PBEsol predicts that ScRh2PtB in P4/mmm, no. 123 has an elastic stiffness c33 of 438.9 GPa, an elastic stiffness c44 of 63.35 GPa, a ν (Hill average) of 0.311, a polycrystalline P-wave velocity of 5.601 km/s, a polycrystalline transverse sound velocity of 2.932 km/s and a Debye temperature from elastic constants of 406.7 K.
HSE06 gives ZrCr2SiC4 in P3m1, no. 156 an elastic stiffness c33 of 332.4 GPa, an elastic stiffness c44 of 8.27 GPa and a ν (Hill average) of 0.419.
PBEsol predicts that ordered Ta0.5Nb0.5N in P-62m, no. 189 has an elastic stiffness c33 of 836.6 GPa, an elastic stiffness c44 of 245.1 GPa, a ν (Hill average) of 0.218, a polycrystalline P-wave velocity of 7.580 km/s, a polycrystalline transverse sound velocity of 4.554 km/s and a Debye temperature from elastic constants of 681.7 K.
PBEsol gives K2TeO4 (potassium tellurate) in I-42m, no. 121 an elastic stiffness c33 of 17.45 GPa, an elastic stiffness c44 of 3.18 GPa, a ν (Hill average) of 0.402, a polycrystalline P-wave velocity of 3.050 km/s, a polycrystalline transverse sound velocity of 1.237 km/s and a Debye temperature from elastic constants of 140.6 K.
PBEsol gives HfZrCSe in P-6m2, no. 187 an elastic stiffness c33 of 319.6 GPa, an elastic stiffness c44 of 144.2 GPa, a ν (Hill average) of 0.215, a polycrystalline P-wave velocity of 5.872 km/s, a polycrystalline transverse sound velocity of 3.538 km/s and a Debye temperature from elastic constants of 465.0 K.
PBEsol gives CaRh2Zn2B in P4/mmm an elastic stiffness c33 of 189.7 GPa, an elastic stiffness c44 of 44.96 GPa, a polarization-averaged intraband plasma energy of 4.115 eV, an in-plane Drude plasma frequency of 4.038 eV, a c-axis Drude plasma frequency of 4.265 eV and a product of resistivity and electron mean free path, averaged over directions of 15.59 10⁻¹⁶ Ω m².
PBEsol gives V4MoC4 in I4/m, no. 87 an elastic stiffness c33 of 625.2 GPa, an elastic stiffness c44 of 148.8 GPa, a ν (Hill average) of 0.226, a polycrystalline P-wave velocity of 8.915 km/s, a polycrystalline transverse sound velocity of 5.306 km/s and a Debye temperature from elastic constants of 817.3 K.
PBEsol predicts that Ag3BiS4 in I-42m, no. 121 has an elastic stiffness c33 of 69.59 GPa, an elastic stiffness c44 of 17.52 GPa, a ν (Hill average) of 0.415, a polycrystalline P-wave velocity of 3.694 km/s, a polycrystalline transverse sound velocity of 1.411 km/s and a Debye temperature from elastic constants of 165.2 K.
PBEsol gives Mg3ZrIr4 in P4/mmm, no. 123 an elastic stiffness c33 of 242.3 GPa, an elastic stiffness c44 of 103.9 GPa, a ν (Hill average) of 0.292, a polycrystalline P-wave velocity of 4.744 km/s, a polycrystalline transverse sound velocity of 2.573 km/s and a Debye temperature from elastic constants of 344.4 K.
PBEsol predicts that TaWPt6 in P-6m2, no. 187 has an elastic stiffness c33 of 484.3 GPa, an elastic stiffness c44 of 91.17 GPa, a ν (Hill average) of 0.327, a polycrystalline P-wave velocity of 4.682 km/s, a polycrystalline transverse sound velocity of 2.374 km/s and a Debye temperature from elastic constants of 319.6 K.
PBEsol gives TiNi3In2 in P4/mmm, no. 123 an elastic stiffness c33 of 205.9 GPa, an elastic stiffness c44 of 67.84 GPa, a polarization-averaged intraband plasma energy of 4.113 eV, an in-plane Drude plasma frequency of 4.815 eV, a c-axis Drude plasma frequency of 2.093 eV and a product of resistivity and electron mean free path, averaged over directions of 15.27 10⁻¹⁶ Ω m².
PBEsol predicts that Ti5VAu2 in P-4m2, no. 115 has an elastic stiffness c33 of 312.2 GPa, an elastic stiffness c44 of 77.07 GPa, a ν (Hill average) of 0.273, a polycrystalline P-wave velocity of 5.527 km/s, a polycrystalline transverse sound velocity of 3.090 km/s and a Debye temperature from elastic constants of 409.7 K.
PBEsol gives K2LiOCl in P4/mmm, no. 123 an elastic stiffness c33 of 85.92 GPa, an elastic stiffness c44 of 13.60 GPa, a ν (Hill average) of 0.242, a polycrystalline P-wave velocity of 5.079 km/s, a polycrystalline transverse sound velocity of 2.962 km/s and a Debye temperature from elastic constants of 355.3 K.
r2SCAN predicts that AlPO4 (aluminum phosphate) in I-4, no. 82 has an elastic stiffness c33 of 70.60 GPa, an elastic stiffness c44 of 17.71 GPa, a polycrystalline P-wave velocity of 5.071 km/s, a polycrystalline transverse sound velocity of 3.311 km/s and a Debye temperature from elastic constants of 433.9 K. When AlPO4 (α-quartz type, P3121) is measured, the longitudinal speed of sound is 5.29 km/s (298 K, Hill average from single-crystal constants, ultrasonic pulse), the transverse speed of sound is 3.55 km/s (298 K, Hill average from single-crystal constants, ultrasonic pulse) and the Debye temperature is 492.5 K (298 K, from elastic constants, ultrasonic pulse).
PBEsol gives Sr2CuAl in R3m an elastic stiffness c33 of 22.56 GPa, an elastic stiffness c44 of 5.63 GPa, a polarization-averaged intraband plasma energy of 3.331 eV, an in-plane Drude plasma frequency of 3.426 eV, a c-axis Drude plasma frequency of 3.132 eV and a product of resistivity and electron mean free path, averaged over directions of 19.08 10⁻¹⁶ Ω m².
PBEsol predicts that KLiZnTe2 in I-4m2 has an elastic stiffness c33 of 40.75 GPa, an elastic stiffness c44 of 7.01 GPa, a ν (Hill average) of 0.296, a polycrystalline P-wave velocity of 2.998 km/s, a polycrystalline transverse sound velocity of 1.613 km/s and a Debye temperature from elastic constants of 177.8 K.
HSE06 gives Ba4AuZn in P4/mmm, no. 123 an elastic stiffness c33 of 26.31 GPa, an elastic stiffness c44 of 7.68 GPa, a ν (Hill average) of 0.241, a polycrystalline P-wave velocity of 2.365 km/s, a polycrystalline transverse sound velocity of 1.381 km/s and a Debye temperature from elastic constants of 129.5 K.
PBEsol predicts that ScPd5As in P4/mmm has an elastic stiffness c33 of 251.3 GPa, an elastic stiffness c44 of 73.94 GPa, a ν (Hill average) of 0.326, a polycrystalline P-wave velocity of 5.120 km/s, a polycrystalline transverse sound velocity of 2.600 km/s and a Debye temperature from elastic constants of 346.8 K.
r2SCAN predicts that CdInPTe in R3m, no. 160 has an elastic stiffness c33 of 99.90 GPa, an elastic stiffness c44 of 17.87 GPa, a ν (Hill average) of 0.313, a polycrystalline P-wave velocity of 3.895 km/s, a polycrystalline transverse sound velocity of 2.031 km/s and a Debye temperature from elastic constants of 217.7 K.
PBEsol gives Ba2BO3Br in P-3m1, no. 164 an elastic stiffness c33 of 63.39 GPa, an elastic stiffness c44 of 14.05 GPa, a ν (Hill average) of 0.308, a polycrystalline P-wave velocity of 4.012 km/s, a polycrystalline transverse sound velocity of 2.112 km/s and a Debye temperature from elastic constants of 257.8 K.
PBEsol predicts that Pd3Ni3GeSi2 in P-6 has an elastic stiffness c33 of 233.7 GPa, an elastic stiffness c44 of 105.7 GPa, a ν (Hill average) of 0.354, a polycrystalline P-wave velocity of 5.615 km/s, a polycrystalline transverse sound velocity of 2.670 km/s and a Debye temperature from elastic constants of 384.4 K.
PBEsol gives CsTiO6I in P312 an elastic stiffness c33 of 52.02 GPa, an elastic stiffness c44 of 12.43 GPa, a ν (Hill average) of 0.320, a polycrystalline P-wave velocity of 4.343 km/s, a polycrystalline transverse sound velocity of 2.236 km/s and a Debye temperature from elastic constants of 288.0 K.
HSE06 predicts that LaCoGa5 in P4/mmm, no. 123 has an elastic stiffness c33 of 177.0 GPa, an elastic stiffness c44 of 50.73 GPa, a ν (Hill average) of 0.218, a polycrystalline P-wave velocity of 4.854 km/s, a polycrystalline transverse sound velocity of 2.916 km/s and a Debye temperature from elastic constants of 363.5 K.
rVV10 predicts that ordered ReS0.5Se1.5 in P-3m1, no. 164 has an elastic stiffness c33 of 49.98 GPa, an elastic stiffness c44 of 5.09 GPa and a ν (Hill average) of 0.303.